| Crystal | Space group | Case | Functional | Remark | p contribution to the site's PAW-sphere spin magnetisation [electrons] |
|---|---|---|---|---|---|
| tetragonal strontium titanium oxide | I4/mcm | strontium-site vacancy (V_Sr), charge -1, spin 1/2, about C1 symmetry, nucleus: O with 2 Ti at 1.89 to 2.06 Å and 2 Sr at 2.64 to 2.74 Å, 2.71 Å from the atom with the most spin, mean of 2 alike | HSE06 | this charge is never the stable one; some of the distortion may be the host's own | 0.037 |
| low quartz (silicon dioxide) | - | germanium-for-silicon substitution neighboring a nitrogen-for-oxygen substitution (Ge_Si–N_O), charge +1, spin 1, about C1 symmetry, nucleus: O with 2 Si at 1.58 to 1.63 Å, 2.65 Å from the atom with the most spin | HSE06 | - | 0.027 |
| m-hafnium dioxide | - | carbon-for-oxygen substitution (C_O), charge +3, spin 1/2, on the O site with 3 Hf at a mean 2.08 Å, about C1 symmetry, nucleus: O with 1 C at 1.38 Å and 2 Hf at 2.20 Å, 1.38 Å from the atom with the most spin | HSE06 | - | 0.078 |
| beta-trisilicon tetranitride | - | antimony-for-nitrogen substitution (Sb_N), charge -1, spin 1/2, on the N site with 3 Si at a mean 1.74 Å, about Cs symmetry, nucleus: N with 3 Si at 1.68 to 1.83 Å, 1.83 Å from the atom with the most spin, mean of 2 alike | HSE06 | this charge is never the stable one | 0.046 |
| indium gallium zinc oxide | P2/m | oxygen–zinc divacancy (V_O–V_Zn), Ga and Zn ordered in rows, charge +1, spin 1/2, on the O site with 2 Ga and 2 Zn at a mean 1.99 Å, about C1 symmetry, nucleus: O with 1 Zn at 2.03 Å and 3 In at 2.13 to 2.17 Å, 2.73 Å from the atom with the most spin | HSE06 | - | 0.060 |
| HfSiO4 | I41/amd | Si on Hf's site, charge -1, spin 1/2, about C1 symmetry, nucleus: O with 2 Si at 1.67 to 1.78 Å and 1 Hf at 2.22 Å, 1.78 Å from the atom with the most spin | HSE06 | - | 0.025 |
| alpha-aluminium oxide | - | oxygen-site vacancy (V_O), charge +1, spin 1/2, about C2 symmetry, nucleus: O with 4 Al at 1.84 to 1.99 Å, 1.84 Å from the atom with the most spin, mean of 2 alike | HSE06 | - | 0.009 |
| β-Ga2O3 | C2/m | P on O's site, charge 0, spin 1/2, on the O site with 3 Ga at a mean 1.91 Å, about Cs symmetry, nucleus: O with 4 Ga at 1.85 to 2.18 Å, 2.89 Å from the atom with the most spin | HSE06 | this charge is never the stable one | 0.017 |
| wurtzite aluminium nitride | - | chlorine-for-nitrogen substitution (Cl_N), charge +1, spin 1/2, about Cs symmetry, nucleus: N with 4 Al at 1.85 to 1.93 Å, 1.85 Å from the atom with the most spin, mean of 2 alike | HSE06 | - | 0.028 |
| cubic yttrium(III) oxide | Ia-3 | yttrium-site vacancy (V_Y), charge +2, spin 3/2, on the Y site with 6 O at a mean 2.28 Å, about C2 symmetry, nucleus: O with 3 Y at 2.17 to 2.23 Å, 3.13 Å from the atom with the most spin, mean of 2 alike | HSE06 | the state is in doubt; the ground state is unsure | 0.049 |
| HfZrO4 | Pc | Al on Hf's site, polar orthorhombic phase, Hf and Zr in alternate (001) planes, charge 0, spin 1/2, about C1 symmetry, nucleus: O with 1 Al at 1.97 Å, 1 Zr at 2.40 Å and 1 Hf at 2.44 Å, with the most spin | HSE06 | a lower, rearranged state exists | 0.668 |
| bixbyite indium sesquioxide | - | copper-for-indium substitution (Cu_In), charge -1, spin 1/2, on the In site with 6 O at a mean 2.19 Å, about C2 symmetry, nucleus: O with 3 In at 2.13 to 2.18 Å and 1 Cu at 2.17 Å, 2.17 Å from the atom with the most spin, mean of 2 alike | HSE06 | - | 0.041 |